{"compound": "Ba4HfTi3O12", "space_group": "I4mm", "system": "(100) surface", "method": "r²SCAN+rVV10", "surface energy [J/m^2]": 1.71}